- LuAlNb₂O₈ (space group Cm): HSE06 (remark: doubtful: it includes the strain energy of another functional's geometry) energy of mixing ΔE_mix (reference states: AlNbO₄ and LuNbO₄, both in space group C2/m) 73.69 meV per atom